First-principles data

Formula  System  Method  Remark  Result
a 2-atom Fe cluster on bare rutile TiO2(110)  lowest flat-lying form  r²SCAN+rVV10  depends on the slab's thickness  shortest Fe-Fe internuclear distance in the cluster 2.76 Å; shortest adsorbate–O(surface) distance 1.98 Å; overall charge state of the cluster from Bader charge analysis 1.25 e; net Hirshfeld spin moment of the cluster 6.8 μB; binding energy of the cluster to the surface, relative to the free cluster in the same frozen geometry (positive if bound) 4.84 eV
2-atom Fe cluster on CH$_3$-terminated Si(111), with one CH$_3$ per top-layer Si atom  most favorable lying-down configuration  r²SCAN+rVV10  an atom lies within the surface; the lowest form lies wholly beneath the top layer; the flat form isn't level  shortest Fe-Fe internuclear distance in the cluster 2.57 Å; shortest adsorbate–Si(surface) distance 2.34 Å; overall charge state of the cluster from Bader charge analysis 0.34 e; net Hirshfeld spin moment of the cluster 0.0 μB; binding energy of the cluster to the surface, relative to the free cluster in the same frozen geometry (positive if bound) 5.02 eV